Computed values

crystal & functional & remark & thermochemical threshold energy at 0 K [eV] \\
\hline
the gas-phase dissociative electron attachment e⁻ + SnFCl → SnF + Cl⁻ & PBE0-D3(BJ)//ωB97X-D3(BJ) & not checked against measurements & 0.51 \\
the gas-phase dissociative ionization e⁻ + Mo(CO)(N2) → Mo(CO)⁺ + N2 + 2 e⁻ & PBE0-D3(BJ)//ωB97X-D3(BJ) & not checked against measurements; a ground state's spin is unsure & 7.36 \\
the gas-phase dissociative ionization e⁻ + ReH2 → ReH + H⁺ + 2 e⁻ & r2SCAN-D4//ωB97X-D3(BJ) & not checked against measurements; a ground state's spin is unsure & 16.45 \\
the gas-phase ion-pair formation e⁻ + TaH5 → TaH4⁺ + H⁻ + e⁻ & CCSD(T)//ωB97X-D3(BJ) & not checked against measurements & 9.81 \\
the gas-phase dissociative ionization e⁻ + FeF2(CO)2 → FeF(CO)2 + F⁺ + 2 e⁻ & B2GP-PLYP-D3(BJ)//ωB97X-D3(BJ) & not checked against measurements; a ground state's spin is unsure; spin-contaminated & 22.13 \\
dissociative ionization of gaseous W(PH3) to W + PH3⁺ + 2 e⁻ by electron impact & CCSD(T)//ωB97X-D3(BJ) & not checked against measurements; includes a large, rough spin-orbit shift; a ground state's spin is unsure; the neutral has a lower form & 10.68 \\
gas-phase ion-pair formation e⁻ + Se(iPr) → Se⁻ + iPr⁺ + e⁻ & r2SCAN-D4//ωB97X-D3(BJ) & not checked against measurements & 7.81 \\
dissociative electron attachment to gas-phase ScCl2(SH) yielding ScCl(SH)⁻ + Cl & PBE0-D3(BJ)//ωB97X-D3(BJ) & not checked against measurements & 3.80 \\
gas-phase ion-pair formation e⁻ + BMe2(PH3) → BMe(PH3)⁺ (rearranged) + CH3⁻ + e⁻ & B2GP-PLYP-D3(BJ)//ωB97X-D3(BJ) & not checked against measurements; a structure keeps a stray imaginary mode & 9.56 \\
gas-phase EI fragmentation pathway VCl2 + e⁻ → VCl + Cl⁺ + 2e⁻ & CCSD(T)//ωB97X-D3(BJ) & not checked against measurements & 17.89 \\
gas-phase EI fragmentation pathway Co(SiH3)(CO)4 + e⁻ → [Co(CO)4]⁺ + SiH3 + 2e⁻ & r2SCAN-D4//ωB97X-D3(BJ) & not checked against measurements; the double hybrid and the other functionals disagree; a ground state's spin is unsure & 10.60 \\
OH⁻ formation via Ir atom loss upon electron attachment to gas-phase Ir(OH) & B2GP-PLYP-D3(BJ)//ωB97X-D3(BJ) & not checked against measurements & 1.57 \\
gas-phase dissociative electron attachment e⁻ + Mo(O)EtCl → Mo(O)Et + Cl⁻ & CCSD(T)//ωB97X-D3(BJ) & not checked against measurements; some of this molecule's thresholds have a large triples correction; a ground state's spin is unsure & 1.19 \\
gas-phase dissociative ionization e⁻ + Si(vinyl)4 → Si(vinyl)3 + C2H3⁺ + 2 e⁻ & B2GP-PLYP-D3(BJ)//ωB97X-D3(BJ) & not checked against measurements & 12.69 \\
gas-phase ion-pair formation e⁻ + Zr(OMe)3(SMe) → Zr(OMe)3⁺ + SMe⁻ + e⁻ & PBE0-D3(BJ)//ωB97X-D3(BJ) & not checked against measurements & 7.75 \\
gas-phase dissociative electron attachment e⁻ + SiH3(OPh) → SiH2(OPh)⁻ + H & ωB97M-V//ωB97X-D3(BJ) & not checked against measurements & 2.16 \\